| formula | system | method | remark | result |
|---|---|---|---|---|
| the (120) twin boundary in MnP-type NiSi | - | r2SCAN | - | smallest distance between two Ni atoms 2.35 Å; shortest Ni-Si contact 2.22 Å; smallest distance between two Si atoms 2.50 Å |
| gaseous HfOF | name: fluorooxohafnium | binary-encounter-Bethe (BEB) theory on Hartree-Fock orbitals with an ωB97M-V threshold | not checked against measurements; Hartree-Fock's electronic state may differ from DFT's | electron-impact ionisation rate coefficient for Maxwellian electrons at kT = 2 eV 4.2e-16 m³/s; electron-impact ionisation rate coefficient for Maxwellian electrons at kT = 3 eV 2.3e-15 m³/s; electron-impact ionisation rate coefficient for Maxwellian electrons at kT = 5 eV 1.2e-14 m³/s; electron-impact ionisation rate coefficient for Maxwellian electrons at kT = 10 eV 5e-14 m³/s |